4H-carborundum in No. 186, F-Mg pair (F$_{C}$–Mg$_{Si}$), 4H polytype, charge -1, Cs symmetry, atom: the defect's F, with 1 Si and 1 Mg as neighbours by RPBE at r2SCAN's lattice -> Einstein frequency along the stiffest axis (all other atoms fixed) 615 cm^-1